1. Al(CH3)2Cl* dissociation to Al(CH3)2* + Cl* on the Al/Ni termination of NiAl(110), Cp-precovered at 3.7 nm⁻², surface cell area 1.64 nm²: harmonic transition-state theory on optB88-vdW//rev-vdW-DF2 (remark: the same calculation in rev-vdW-DF2 missed its lab check on clean surfaces' barriers; only an estimate, as no saddle converged; may be too fast, as any rise to the separated fragments isn't counted) decadic logarithm of the forward rate coefficient in s⁻¹ at 200 °C 2.6, decadic logarithm of the forward rate coefficient in s⁻¹ at 300 °C 4.3, decadic logarithm of the forward rate coefficient in s⁻¹ at 400 °C 5.5, log10 of the unblocked reaction probability per gas-surface encounter at 300 °C (no blocking by the layer) -6.1
2. hydroxylated monoclinic HfO2(-111), with 2.3 terminal OH and 2.3 bridging OH per nm², reaction O-Ta(NMe2)4* + H2O → O-Ta(NMe2)3(OH)* + HNMe2 (co-reactant's ligand exchange; following O-H* + Ta(NMe2)5 → O-Ta(NMe2)4* + HNMe2; the grafted Ta is bonded to one O and one OH of the surface), 1.31 nm² cell: ωB97M-V//r2SCAN+rVV10 (remark: not checked against measurements) adsorption energy prior to reaction, negative for binding -1.07 eV, reaction energy from separated reactants to separated products -1.12 eV, reaction energy ΔE, separated reactants → separated products, at the most favorable site found -1.47 eV, E_rxn with the gaseous product still adsorbed, relative to the separated reactants -0.42 eV
3. Br-Si(100)(2×1) with one Si-Br bond on each dimer atom, one impact of a neutral 75 eV Ar atom, vertical incidence, aimed 0.1 Å from the highest Si, line passing 0.77 Å from an Br at z = +2.1 Å and 0.10 Å from an Si at z = 0 (z up from the top), slab 0 K, depth below the host's top atom, negative above: r2SCAN molecular dynamics (remark: one trajectory, not a mean) nearest-neighbor distance of the projectile at t = 19.6 fs 1.50 angstrom, nearest-neighbor distance of the projectile at t = 24.7 fs 2.27 angstrom, nearest-neighbor distance of the projectile at t = 66.2 fs 2.15 angstrom, nearest-neighbor distance of the projectile at t = 154 fs 3.04 angstrom, nearest-neighbor distance of the projectile at t = 212.4 fs 2.70 angstrom, nearest-neighbor distance of the projectile at t = 293.4 fs 4.25 angstrom
4. α-cristobalite SiO2(101) surface with 4.9 single silanol groups per nm², band of the Si-O stretch of OH bonded to Si (mixed with the motion of the slab's own bonds; the higher in wavenumber of 2 such; 2 modes per cell) at the reacting site after the step O-SiMe3* + AlMe3 → O-AlMe2* + SiMe4 (earlier: SiMe3(NMe2) binds at O-H and loses NMe2 as HNMe2), cell area 1.6 nm²: r2SCAN+rVV10 (remark: the product may have lower forms) average length of the stretching bonds 1.618 angstrom, Cartesian interatomic force constant along the bond 28.3 eV/Å², contrib. of named motion to band 69 %
5. CdTe:Na (F-43m, N_Na = 9.0×10²⁰ cm⁻³, 6.25% of Cd sites), neutral dopant repeated periodically, cell clamped at the dopant-free r2SCAN+rVV10 lattice, SO coupling ignored: HSE06 on r2SCAN geometries (remark: not checked against measurements) change in VBM energy due to doping, with the host atom cores as reference 0.073 eV, retained spectral weight at the valence band maximum (VBM) 97 %, VBM weight on Na 0.1 %, CBM energy of the doped crystal relative to the pristine CBM, after alignment at the host cores 0.186 eV, unfolded weight at the conduction band edge Ec 94 %, Na-projected weight of the conduction-band edge 0.5 %
6. rearranged form of amorphous Si3N4 with NH2 and NH, one impact of a neutral 5 eV O atom, incident along the normal, on a line that passes 1.12 Å from N 4.2 Å below the top and 0.41 Å from Si 5.2 Å below the top, slab at 0 K, depths below the host's highest atom, negative above it: r2SCAN molecular dynamics (remark: the total energy wasn't well conserved; one trajectory, not a mean; a learned potential made the glass) potential energy gained by the system at time 266.9 fs 0.33 eV
7. amorphous In-Ga-Zn oxide (In:Ga:Zn = 1:1:2), O atom (bonded to 2 In and 1 Ga; 2.80 Å from the defect) at an O vacancy holding one H (charge -1; as H on metal; the missing O was bonded to 2 In and 2 Zn; nearest metals Zn at 1.9 Å, In at 2.1 Å, Zn at 2.7 Å, In at 3.0 Å and Ga at 3.2 Å): r2SCAN (remark: not checked against measurements; a learned potential made the glass; metals trap two of the electrons, and in HSE06 such forms are almost never as stable as charge +1; without the cell's charged background, about 0.2 eV higher per unit of positive charge; with the core hole its sign may differ) O 1s binding energy shift in the initial-state approximation, relative to the O mean in the pristine film 0.15 eV, initial-state oxygen 1s core-electron binding energy minus that of the same atom without the defect 0.36 eV
8. hafnium diffusion in the Ru lattice: r2SCAN (remark: this method missed its lab check) ΔE_sub of Hf relative to the most stable Hf state there 0.00 eV, energy difference between the substitutional Hf–vacancy pair on Ru sites and the most stable state of Hf there 2.51 eV
9. zinc-blende indium(III) phosphide [F-43m, No. 216], oxygen–cadmium defect pair (O_P–Cd_In), charge 0, atom: Cd with 3 P at 2.54 Å and 1 O at 2.69 Å, part of the defect: PBEsol ΔSCF on r2SCAN geometries (remark: such values missed their lab check, which had only other elements; HSE06 may give another structure; one k-point can split like atoms by about 0.3 eV) Cd 3d binding energy minus that of cadmium substituting for indium in charge state -1 0.63 eV
10. the aqueous cleavage of the Hf-O bond of Hf(OSiH3)2(OH)-OSiH3 (a cluster model of a silicate of Hf) by HF, 3 further explicit waters, etchant at 1 mol/L, a path on which the metal first binds the new group: ωB97M-V/C-PCM//B3LYP-D4 (remark: this method missed its lab check; the metal has fewer neighbors than in many solids, so may react far more easily than its film; the metal may hold too few waters; ωB97M-V's barriers on metals are below measured ones; forms with a further bridge, which can be much lower, were left out) free energy of activation ΔG_act (25 °C, max. rise from reactants or any prior minimum) 62.1 kJ/mol, log10(k_Eyring/s⁻¹) per bond at 25 °C with 1 mol/L etchant 1.9
11. 3C-SiC [F-43m], Co on Si's site, 3C polytype, charge -1, spin 2, about D2d symmetry, nucleus: Si with 4 C at 1.85 to 1.90 Å, 3.07 Å from the atom with the most spin, mean of 4 alike: PBEsol on HSE06 geometries (remark: not a gapped ground state in this method; the isotropic part lacks core polarization) ²⁹Si a_iso -3.77 MHz, axial component b of the ²⁹Si hyperfine tensor (A∥ = a + 2b) -0.62 MHz
12. dissociation of adsorbed SiBr2 to adsorbed SiBr and Br on Sc/Si-terminated ScSi(010) (unit cell with c < a < b): r2SCAN+rVV10//rev-vdW-DF2 (remark: not checked against measurements; an adsorbate has partly split) surface reaction energy ΔE, each adsorbate in its own cell -1.47 eV
13. Re_3/ML-MoSe2 (ML = monolayer), putative global minimum, unreacted with the surface: PBEsol (remark: the same calculation in r2SCAN+rVV10 missed its lab check; rests on an intact structure that is metastable against reacting with the surface) island binding energy per atom with respect to well-separated adatoms (> 0 if bound) 2.51 eV, adatom detachment energy (one atom, final state an isolated adatom) 4.25 eV, excess energy per atom relative to the bulk metal 4.34 eV, Eb = (E_slab + n E_atom − E_cluster/slab)/n 4.45 eV
14. gas-phase protolysis Ni(CH2CHCH2)Cp + PH3 → Ni(PH2)Cp + CH3CHCH2: ωB97X-D3(BJ) entropy change of the reaction at 298 K and 1 bar 66.6 J/(mol K), ZPE contribution to the enthalpy of reaction 3.2 kJ/mol
15. amorphous InGaZnO_x (In/Ga/Zn molar ratio 1/4/1), O atom (of those within 4 Å) whose 1s level changes most at interstitial H (charge -1): r2SCAN ΔSCF (remark: not checked against measurements; a learned potential made the glass; without the cell's charged background, about 0.2 eV higher per unit of positive charge; some sites include a lasting rearrangement of the glass; most sites probably have a lower form) avg. ΔBE(O 1s) (32 sites, vs. mean O BE of the defect-free film) -0.41 eV, O 1s core-level binding energy shift relative to the O average in the defect-free film (minimum over 32 sites) -1.10 eV, O 1s core-level binding energy shift relative to the O average in the defect-free film (maximum over 32 sites) 0.44 eV, chemical shift of the O 1s binding energy with respect to its average in the defect-free film, averaged over the 6 O atoms bound to 2 Ga and 1 Zn -0.54 eV, mean O 1s core-level binding-energy shift over the 4 sites bonded to 3 Ga (relative to the O mean in the defect-free film) -0.04 eV, chemical shift of the O 1s binding energy with respect to its average in the defect-free film, averaged over the 3 O atoms bound to 2 In and 1 Ga -0.48 eV
16. Si2N2O [Cmc21], F on O's site, net spin 0 μB at charge +1 and 1 μB at charge 0: HSE06 (remark: one charge is never the lowest (negative U); from an extrapolated curve; such values missed their lab check) energy released on relaxing charge state 0 from the equilibrium geometry of charge state +1 to its own 3.19 eV
17. CH3OH* → CH3* + OH* step on acac-precovered Ir(111) (1.9 acac nm⁻²), 1.61 nm² cell, acac: acetylacetonate: harmonic transition-state theory on optB88-vdW//rev-vdW-DF2 (remark: the same calculation in rev-vdW-DF2 missed its lab check on clean surfaces' barriers; the barrier may be too high, as the path starts above the reactants' lowest state; only an estimate, as no saddle converged) decadic logarithm of the forward rate coefficient in s⁻¹ at 200 °C -7.1, decadic logarithm of the forward rate coefficient in s⁻¹ at 300 °C -3.4, decadic logarithm of the forward rate coefficient in s⁻¹ at 400 °C -0.9, log10 of the reverse rate constant in s⁻¹ at 300 °C, per site at unit coverages -6.2, log10 of the unblocked reaction probability per gas-surface encounter at 300 °C (no blocking by the layer) -13.7
18. Ti-for-Al substitution at the CSL interface of Al3Sc(111) and WC-type TaN(0001) (Ta-terminated), interfacial solute density of one atom per 0.87 nm², 1:4 surface cells in coincidence at 0°, TaN side strained by -1.6% and -1.6%: r2SCAN (remark: not checked against measurements; an idealized interface, with no sites tried inside the TaN) min E_seg vs. substitutional solute in bulk Al3Sc (E_seg < 0: segregation favored) 0.08 eV
19. amorphous form of InGaZnO4, O atom (bonded to 1 Ga and 2 Zn; to 2 Ga and 2 Zn without the defect; 2.00 Å from the defect) at an O vacancy with one H 2.3 Å away (charge +1; as H on metal; the missing O was bonded to 1 In, 1 Ga and 2 Zn; the metals nearest to the vacant site are Ga at 2.0 Å, Zn at 2.2 Å, Zn at 2.4 Å, In at 3.0 Å and Ga at 3.1 Å): r2SCAN (remark: such values missed their lab check; a learned potential made the glass) ¹⁷O quadrupolar coupling constant C_Q 5.24 MHz, electric field gradient asymmetry parameter 0.89
20. an O vacancy near the interface of SiO2 on Si(001) (model 3), 0.9 Å into the Si from interface 1, total charge 0, reaction: Si-Si + H2O → Si-OH + H-Si: RPBE (remark: one path at one site in one model; the bonds that change differ from those named; not checked against measurements) back-reaction barrier, Eb,rev 1.25 eV
21. bare bixbyite In2O3(111), O atom (in HO2; bonded to H and O, and to In of the surface) of reacted H2O2 (split into HO2 (on In) and H (on O)), coverage 0.56 per nm²: r2SCAN on r2SCAN+rVV10 geometries (remark: other products may be lower) ground-state Bader charge of O -0.74 e
22. amorphous Al2O3 on an amorphous InGaZnO4 substrate, Al atom (bonded to 5 O at 1.80 to 2.00 Å; bonded to the added O; 3.5 Å into the amorphous Al2O3 from the interface) at interstitial O (charge -2; 1.8 Å into the amorphous Al2O3 from the interface) in a stack: HSE06 (remark: one small model of the interface; includes a wider rearrangement of the stack; atoms move off their sites) ground-state intrinsic atomic orbital charge q_IAO of Al 1.30 e
23. a-InGaO (In:Ga = 1:2), In atom (bonded to 5 O; to 6 O without the defect; 2.50 Å from the defect) at an O vacancy (charge 0; the missing O was bonded to 2 In and 1 Ga; nearest metals Ga at 1.4 Å, In at 2.1 Å, In at 2.5 Å, Ga at 2.9 Å and Ga at 3.3 Å): LAK on r2SCAN geometries (remark: such values missed their lab check, which had only other elements; a learned potential made the glass) nuclear quadrupole interaction constant C_Q(¹¹⁵In) 168 MHz
24. titanium mononitride [Fm-3m, No. 225], ordered alloy formed by replacing 1 out of every 8 Ti atoms with Mn, neutral Ti7MnN8 cell of symmetry Fm-3m: RPBE lattice constant a_avg expressed for the parent unit cell 4.282 angstrom